Crystal  Space group  Case  Functional  Result
URhIn  P-62m, hexagonal  +0.5% equibiaxial strain in (0001)  r2SCAN  calculated energy gap 0.00 eV
CoNiPt2  P-6m2, hexagonal  -  SevenNet-l3i5 (machine-learned potential)  mean atomic volume 13.6 Å³ per atom
CuNi  Pmma, orthorhombic  -  TM  mean atomic volume 10.8 Å³ per atom
SnGe4Se3Te2  I4mm, tetragonal  +2% equibiaxial strain in (110)  r2SCAN  mean atomic volume 26.9 Å³ per atom